Ga₃PAsSb (space group Imm2); GW (G₀W₀@PBEsol); theoretical smallest direct gap 1.131 eV